SevenNet-0 (machine-learned potential) run on monoclinic LaY4LuO9 [Cm] finished: energy of formation = -3.52 eV per atom